First-principles data

compound & space group & case & method & remark & result & experiment \\
\hline
Al(CH$_{3}$)F$_{2}$(a) → AlF$_{2}$(a) + CH$_{3}$(a) at the Al-terminated RuAl(100) surface & - & - & harmonic transition-state theory on RPBE//rev-vdW-DF2 & - & log10 of the forward rate constant in s⁻¹ at 200 °C -1.9; log10 of the forward rate constant in s⁻¹ at 300 °C 0.7; log10 of the forward rate constant in s⁻¹ at 400 °C 2.6; log10 of the reverse rate coefficient in s⁻¹ per surface site at 300 °C, for unit coverages of the reacting species 6.6; log10 of the reaction probability per gas-surface collision at 300 °C -2.4 & - \\
the gas-phase reaction Ir(EtCp)(cod) + H2O → Ir(OH)(cod) + EtCpH & - & cod: 1,5-cyclooctadiene & ωB97M(2)//PBE0-D3(BJ) & not checked against measurements; the saddle lies below the separated products; the barrier from the reactants' complex may be much higher & ΔH‡ (298 K), one step, relative to separated reactants 133.8 kJ/mol & - \\
(10$\bar{1}$4) facet of NiCl$_{2}$ & - & reaction Ni* + 2 Cl* + 2 CH3SH(g) → Ni vacancy + Ni(SCH3)2(g) + 2 HCl(g) at a top Ni atom (originally bonded to 5 Cl), surface area of 1.44 nm² per cell & r²SCAN+rVV10 & this method missed its lab check on which materials etch; another spin state is close in energy & overall reaction energy, normalized per atom removed 4.18 eV & - \\
180° (010) wall between ferroelectric domains of Pca21 orthorhombic HfO$_{2}$ & - & with the tetragonal pattern reversed and the polar layers in register, which is locally Pbca, strained across the polar axis by -3% along a and 0% along b & DFT-r2SCAN & not checked against measurements & γ$_{DW}$ -52.4 mJ/m²; domain-wall migration barrier for a one-step shift of the whole wall, with O staying in its cation tetrahedron 462.0 mJ/m²; ΔP across the domain wall with O confined to its cation tetrahedron 113.8 μC/cm² & - \\
the aqueous cleavage of the Si-O bond of SiF3-OSi(OH)3 (a cluster model of SiO2) by H2F3⁻ & - & 3 further explicit waters, etchant at 1 mol/L, associative path & ωB97M-V/SMD//B3LYP-D4 & this method missed its lab check; in ωB97M-V/SMD it lies below a neighboring minimum, so is no barrier from that side & relative Gibbs energy of the third transition state (hydrogen transfer, 25 °C, separated reactants = 0) -30.3 kJ/mol & - \\
amorphous GeO2 & - & reaction Ge-O + H2 → Ge-H + H-O of one molecule with one Ge-O bond, at one 1.75 Å bond picked as typical, with the attacked Ge bonded to 4 O, and the leaving O to 2 Ge at an angle of 132° to the bond, in the product & r²SCAN+rVV10 & a learned potential made the glass; reducing the cations instead may be far more favourable & Bader charge on the attacked Ge atom 2.22 e; Bader charge on the leaving O atom -1.31 e; QTAIM charge of the molecule's attacking H atom -0.27 e; Bader charge on the transferred H atom 0.68 e & - \\
pre-reaction complex in the gas-phase reaction of HfCl$_{4}$ with Si(OCH$_{3}$)(OSiH$_{3}$)$_{3}$ to give Hf(OSi(OSiH$_{3}$)$_{3}$)Cl$_{3}$ and CH$_{3}$Cl & - & singlet; second reactant: a molecular model of a methoxy group; surface modeled: silica & ωB97M-V//ωB97X-D3(BJ) & not checked against measurements & H − H(separated reactants) at 298 K -104.0 kJ/mol & - \\
amorphous indium gallium zinc oxide with an atomic ratio of In:Ga:Zn = 2:1:1 & - & In atom (bonded to 6 O; 3.87 Å from the defect) (the higher in shift of 2 such) at an O vacancy holding two H (charge 0; as two H on metals; the missing O was bonded to 2 In and 2 Zn; nearest metals Zn at 2.0 Å, In at 2.1 Å, In at 2.2 Å, Zn at 2.5 Å and Zn at 3.4 Å) & DFT-r2SCAN & not checked against measurements; a learned potential made the glass; with the core hole its sign may differ & ΔE$_{B}$(In 1s, initial state) with respect to the pristine-film In average 0.11 eV; initial-state In 1s core-level shift (CLS) from the same atom's binding energy in the pristine structure -0.02 eV & - \\
α-Al$_{2}$O$_{3}$ & R$\bar{3}$c & P replacing Al, charge -3, spin 1/2, about C1 symmetry, nucleus: O with 4 Al at 1.83 to 2.00 Å, 2.82 Å from the atom with the most spin & r²SCAN on HSE06 geometries & this charge is never the stable one & C$_{Q}$(¹⁷O) 2.07 MHz; Voronoi spin population of the atom 0.062 electrons & - \\
CaF2-type Ga$_{2}$Pt & - & - & RPBE & - & unit-cell parameter a 6.0596 Å & a = 5.91 Å (C1 (fluorite or antifluorite type)) \\
Si(111) whose top-layer Si atoms each carry one F & - & etch step (*Si)3Si• + SF6(g) → (*Si)3SiF + SF5(g) (the dangling bond taking F from SF6), surface area of 1.15 nm² per cell & r²SCAN+rVV10 & not checked against measurements & ΔE$_{ads}$ before reaction (negative if bound) -0.22 eV; reaction energy at infinite separation of both reactants and products -1.36 eV; ΔE$_{rxn}$ (separated reactants → adsorbed products, before desorption) -1.52 eV; E$_{des}$ of the gaseous product 0.16 eV & - \\
gas-phase proton-transfer reaction WF$_{6}$ + CH$_{3}$OH → W(CH$_{3}$O)F$_{5}$ + HF & - & - & ωB97M-V//ωB97X-D3(BJ) & this method missed its lab check on activation energies & Δ‡H at 298 K (singlet PES, referenced to separated reactants) 53.2 kJ/mol & - \\
NF$_{3}$ on trimethylsilylated α-cristobalite SiO$_{2}$(101) (2.4 OSiMe3 and 2.4 OH per nm²) & - & coverage 0.61 × 10¹⁴ cm⁻², molecular state & RPBE-D3//r²SCAN+rVV10 & not checked against measurements; one of several forms of this termination; at best metastable, as a reacted form is lower in r2SCAN+rVV10 & adsorption energy E$_{ads}$ (negative = exothermic) -0.07 eV & - \\
Ru(0001)/double-layer graphene coincidence interface containing H & - & most stable site, one solute atom per 0.82 nm², matched at 13:16 surface cells, rotated by 13.9°, graphene strained by -1% and -1% & r²SCAN+rVV10 & an idealized interface, with no sites tried inside the graphene & distance from the H solute to the nearest Ru atom 1.81 Å; distance from the H solute to the nearest C atom 2.22 Å; Bader charge on the H solute atom -0.26 e; magnetic moment of the H solute (Hirshfeld) 0.00 μB; Voronoi cell volume of the H solute 9.5 Å3 & - \\
bare amorphous InGaZnO4 & - & N atom (in C10H30N5Ta; bonded to 2 C and Ta; one of 3 alike) of reacted Ta(NMe2)5 (split into C8H24N4Ta (on Ga and O) and C2H6N (on Ga)), coverage 0.86 per nm² & r²SCAN+rVV10 & one small patch, and a learned potential made the glass; other products may be lower & nitrogen–carbon bond length 1.45 Å; nitrogen–tantalum bond length 2.01 Å; height above the topmost non-hydrogen atom of the adsorbate-free surface 2.4 Å & - \\
MoO$_{2}$–acac bond cleavage in MoO$_{2}$(acac)*, leaving MoO$_{2}$* and acac*, on Mo(111) & - & acac: acetylacetonate & harmonic transition-state theory on r²SCAN+rVV10//rev-vdW-DF2 & the same calculation in rev-vdW-DF2 missed its lab check on barriers; an earlier saddle may be higher; no saddle, and the path may rise further & log10 of the forward rate constant in s⁻¹ at 200 °C 6.5; log10 of the forward rate constant in s⁻¹ at 300 °C 7.6; log10 of the forward rate constant in s⁻¹ at 400 °C 8.5; log10 of the reverse rate coefficient in s⁻¹ per surface site at 300 °C, for unit coverages of the reacting species 2.0 & - \\